First-principles data

compound	symmetry	theory	result
Ir12CoNi2	I4/m	r2SCAN	electronic density of states near the Fermi level (within about 0.4 eV) 0.972 states/eV per atom; spin polarisation in the vicinity of the Fermi level -9.93 %; largest atomic spin magnetic moment 2.004 μB; mixing energy relative to Ir4Ni and Ir4Co in the I4/m structure -5.918 meV/atom
MnTi3C2As2	P3m1	PBEsol	electronic density of states near the Fermi level (within about 0.4 eV) 0.461 states/eV per atom; spin polarisation in the vicinity of the Fermi level 4.49 %; largest atomic spin magnetic moment 1.532 μB
IrPd5	P-6m2	r2SCAN	electronic density of states near the Fermi level (within about 0.4 eV) 1.680 states/eV per atom
Ca2PdPtIn	C2	LDA	electronic density of states near the Fermi level (within about 0.4 eV) 0.408 states/eV per atom